When H scission step SiH₂OC(CF₃)(CHC(CF₃)(O))* → SiHOC(CF₃)(CHC(CF₃)(O))* + H* on the (100) facet of Ir is calculated with harmonic transition-state theory on optB88-vdW//rev-vdW-DF2 (remark: the same calculation in rev-vdW-DF2 missed its lab check on barriers; no saddle was found on the path), the log10 of the forward rate coefficient in s⁻¹ at 200 °C is 12.5, the log10 of the forward rate coefficient in s⁻¹ at 300 °C is 12.8, the log10 of the forward rate coefficient in s⁻¹ at 400 °C is 12.9 and the log10(k_rev/s⁻¹) at 300 °C, per site at unit coverages is 2.4.
We ran harmonic transition-state theory on rev-vdW-DF2 on N₂H₄* → 2 NH₂* on CH₂CHCH₂-precovered Ru(0001) (2.9 CH₂CHCH₂/nm²) (supercell area of 1.02 nm²) (remark: this method missed its lab check on clean surfaces' barriers) and found that its log10 of the forward rate coefficient in s⁻¹ at 200 °C is 10.1, its log10 of the forward rate coefficient in s⁻¹ at 300 °C is 10.6, its log10 of the forward rate coefficient in s⁻¹ at 400 °C is 11.0 and its log10(k_rev/s⁻¹) at 300 °C, per site at unit coverages is -7.4.